| Compound | Symmetry | Case | Functional | Remark | Result |
|---|---|---|---|---|---|
| BaSnAs | P2₁/m | - | HISS | - | calculated band gap 0.00 eV |
| half-Heusler ZrPtSn | - | - | HSE06 | - | calculated minimum direct band gap 2.160 eV |
| CuHg₂InSe₄ | I-4 | - | HISS | - | calculated band gap 0.73 eV |
| Hf₂TiSSe₅ | Cm | at p = 1.5 GPa | rVV10 | - | lowest optical-branch frequency at the BZ center (negative for an imaginary mode) -74.35 cm^-1 |
| HfMoSe₂Te₂ | P-3m1 | with the lattice vectors of HfZrSe₂Te₂ | HISS | - | calculated minimum direct band gap 0.788 eV |
| Ca₂BiIO₆ | R3 | - | GAM | - | hole effective mass (harmonic mean over directions) 0.511 m₀; polycrystalline shear modulus in the Voigt-Reuss-Hill approximation 27.52 GPa; Hill-averaged Young's modulus 70.69 GPa; single-crystal elastic constant C11 108.9 GPa; single-crystal elastic constant C12 46.72 GPa |
| ScAlTe₃ | P2₁/m | - | SCAN0 | - | calculated band gap 2.50 eV |
| GaAlB₂P₄ | Pm | -2.4% equibiaxial strain in (100), other strain components zero | PBEsol | without LO-TO splitting | ω_max(Γ) 752 cm^-1 |